DFT results

compound	space group	system	method	result
ordered W₀.₂Mo₀.₈N	P6̄m2, no. 187	carbon replacing nitrogen (C(N)) (site 3 of 3), 1 of 20 replaced	r²SCAN	density of states within about 0.4 eV of the Fermi level 0.538 states/eV per atom
Mg2FeGa3	P63/mmc	neutral Mg-on-Fe antisite, 36-atom cell	optB88-vdW	density of states within about 0.4 eV of the Fermi level 0.528 states/eV per atom; spin polarisation near the Fermi level -32.22 %; net spin moment of the cell 6.17 μB; largest spin moment on one atom 1.428 μB